Al substituting for Ru at the Σ7 (321)[-111] symmetric tilt grain boundary in CsCl-type RuAl (most stable site, one antisite atom per 1.00 nm²) was studied in r²SCAN, where its shortest Al-Al bond length at the antisite atom equals 2.54 Å, its d_min(Al-Ru) at the antisite atom equals 2.60 Å, its AIM charge of the Al antisite equals 1.22 e and its V_Voronoi of the Al antisite atom equals 13.5 Å³. Within r2SCAN+rVV10, Al substituting for Sc at the coincidence interface of Al3Sc(111) with two sheets of graphene (most stable site, one antisite atom per 0.87 nm², matched at 3:16 surface cells, rotated by 30°, graphene strained by 1.8% and 1.8%) (remark: an idealized interface, with no sites tried inside the graphene) is found to have a shortest Al-Al bond length at the antisite atom of 2.85 Å, a d_min(Al-C) at the antisite atom of 3.54 Å, an AIM charge of the Al antisite of 0.16 e and a V_Voronoi of the Al antisite atom of 20.9 Å³.